Computed values

When 1T-platinum diselenide [P-3m1] is calculated with DFT (LDA), the mean density of states in a window of roughly ±0.2 eV centred on EF is 0.250 states/eV per atom and the average Fermi velocity is 4.942 10⁵ m/s.

We ran rev-vdW-DF2 on Sn4AsF4Cl [Cm] ((010)-plane biaxial strain: +1%) and found that its E_strain is 0.267 meV atom⁻¹ and its ⟨σ∥⟩ (tension positive) is 0.478 GPa.

When Hg3Se2Te [P63mc] is calculated with Stillinger-Weber (force field), the cell volume per atom is 29.9 Å³/atom.

When Ta2WPtSi4 [Pm] is calculated with DFT (PBE), the D_calc is 11.67 g/cm³, the mean nearest-neighbour (NN) spacing is 2.503 Å, the lattice constant a is 4.746 Å, the unit cell dimension b is 4.182 Å, the unit cell dimension c is 6.196 Å and the lattice angle β of the conventional cell is 99.19 °.

We ran RPBE on ScSi2NbO8 [I-4m2] and found that its electron effective mass m* is 2.02 m0.

We ran PBE+D3(BJ) on InGa7Se7S [P3m1] (+2% uniaxial strain along [11-20]) and found that its calculated smallest direct gap is 0.614 eV.

When Hf3Ru2CoAs3 [Amm2] is calculated with DFT (PBE), the calculated band gap is 0.00 eV.

When ordered W0.5Mo0.5Co3 [P4/mmm] is calculated with DFT (PBE), the cell volume per atom is 11.6 Å³/atom.